ST12 germanium | Tersoff (force field) | energy relative to the diamond cubic phase: 484.7 meV/atom